| crystal | space group | case | method | remark | result |
|---|---|---|---|---|---|
| ZrRhZnIn(110) surface | #216 | 4.6-Å-thick slab | PBEsol+DMFT | - | largest long-lived d-shell local moment in the paramagnetic state 0.059 Bohr magnetons; largest instantaneous d-shell moment m_inst 1.200 Bohr magnetons; QP mass enhancement 1.029 |
| Mg3PdAu | Cmcm | - | r2SCAN meta-GGA | - | near-Fermi-level density of states (DOS, window half-width ≈ 0.2 eV) 0.281 states/eV per atom |
| YSi2 | - | (10-11) film, about 8 Å thick | r2SCAN meta-GGA | doubtful | near-Fermi-level density of states (DOS, window half-width ≈ 0.2 eV) 0.305 states/eV per atom |
| W3VS7Se | #6 | neutral vanadium-on-W antisite defect (next to 4 S and 2 Se), periodic cell with 24 atoms | HSE06+D3(BJ) | - | near-Fermi-level density of states (DOS, window half-width ≈ 0.4 eV) 0.267 states/eV per atom |
| RbKAu2 | Amm2 | (110) surface, 10.0 Å film | DFT (PBEsol) | - | γ_surf 0.23 J/m^2 |
| ordered Zr0.875Ti0.125N | #123 | point defect B_i^0, 32-atom supercell, referenced to the pure elements | r2SCAN+SOC | doubtful: it includes the strain energy of another functional's geometry | formation energy E_f 3.20 eV |
| In5CP2N2 | #12 | - | DFT-LDA | - | near-Fermi-level density of states (DOS, window half-width ≈ 0.4 eV) 0.427 states/eV per atom |
| K2TlFeO4 | #82 | point defect Pb_Fe, 1-in-4 replacement | DFT (PBEsol) | not the ground state | total spin moment ms of the cell 14 Bohr magnetons; highest spin moment of any atom 3.683 Bohr magnetons |